Calculated properties

## amorphous InGaZnO4 of low density (5.53 g/cm³), O atom (bonded to 2 Ga and 1 Zn; 2.76 Å from the defect) at interstitial H (charge -1; as a hydroxyl; nearest metals Ga at 2.3 Å, Ga at 2.4 Å, Ga at 3.0 Å, Ga at 3.0 Å and Ga at 3.1 Å)
LAK on r²SCAN geometries results
remark: such values missed their lab check; a learned potential made the glass; metals trap two of the electrons, and in HSE06 such forms are almost never as stable as charge +1; includes a lasting rearrangement of the glass
quadrupole coupling C_Q of ¹⁷O: 5.05 MHz